First-principles data

Crystal & Case & Method & Remark & Result \\
\hline
surface reaction MoOI2_ads → MoOI_ads + I_ads on single-crystal Mo(110) & - & rev-vdW-DF2 & this method puts whole depositions too far uphill & reaction energy (each species adsorbed separately) -0.49 eV \\
surface reaction CCOH_ads → CCO_ads + H_ads on single-crystal Ru(10-11) & - & RPBE//rev-vdW-DF2 & not checked against measurements & reaction energy (each species adsorbed separately) -0.74 eV \\
Al(CH3)BrCl* → Al(CH3)Cl* + Br* on the Al-terminated Al3Ta(110) surface & - & optB88-vdW//rev-vdW-DF2 & this method puts whole depositions too far uphill & reaction energy (each species adsorbed separately) 0.40 eV \\
cyclo[CCH(O)CH2CH2CHCHCH2CH2]_ads → cyclo[CCH(O)CH2CH2CCHCH2CH2]_ads + H_ads at the iridium (111) surface & - & optB88-vdW//rev-vdW-DF2 & not checked against measurements & reaction energy (each species adsorbed separately) -0.54 eV \\
amorphous SiO2 with 4.1 OH per nm² & reaction OH* + iPrOH → OiPr* + H2O (iPrOH = isopropanol), 1.45 nm² cell & r2SCAN+rVV10 & not checked against measurements; one patch of a glass that a learned potential made; the gaseous product is hardly bound there; the slab has a lower form & reaction energy (from the separated reactants to the adsorbed products) -0.19 eV \\
surface reaction CCCHCHCHO_ads → CCCHCCHO_ads + H_ads on single-crystal Cu(111) & - & optB88-vdW//rev-vdW-DF2 & not checked against measurements & reaction energy (each species adsorbed separately) 0.45 eV \\
a-Al2O3 (7.2 OH/nm²) & reaction [C8H17S]* + MoO2Cl2 → Cl* + [C8H17S]MoO2Cl at a full inhibitor layer of 1-octanethiol (bound by OctSH + OH* → C8H17S* + H2O; 4.5 per nm²), supercell area of 1.11 nm² & r2SCAN+rVV10 & not checked against measurements; one patch of a glass that a learned potential made; the slab has a lower form & reaction energy (from the separated reactants to the adsorbed products) -0.94 eV; reaction energy (from the separated reactants to the separated products) 0.26 eV \\
Al(C2H5)F* fragmentation step giving AlF* + C2H5* on a NiAl(110) slab with an Al/Ni mixed termination & - & r2SCAN+rVV10//rev-vdW-DF2 & this method puts whole depositions too far uphill & reaction energy (each species adsorbed separately) 0.86 eV \\
the reaction CH2CC* → CHCC* + H* on W(110) & - & RPBE//rev-vdW-DF2 & not checked against measurements & reaction energy (each species adsorbed separately) -0.15 eV \\
the reaction chain-C6* → CCCCC* + C* on Al-terminated θ-CuAl2(001) & chain-C6: a chain of bare carbon atoms & optB88-vdW//rev-vdW-DF2 & not checked against measurements; the surface itself rearranges & reaction energy (each species adsorbed separately) -0.07 eV \\
decomposition of chemisorbed or physisorbed CH2CHCH2 to surface-bound CH2CHCH and H on Ni/Si-terminated NiSi(111) & - & r2SCAN+rVV10//rev-vdW-DF2 & not checked against measurements & reaction energy (each species adsorbed separately) 0.28 eV \\
dissociation of adsorbed TiNBr2 into adsorbed TiBr2 and adsorbed N on the N/Ti-terminated (100) surface of TiN & - & rev-vdW-DF2 & this method puts whole depositions too far uphill & reaction energy (each species adsorbed separately) 2.73 eV \\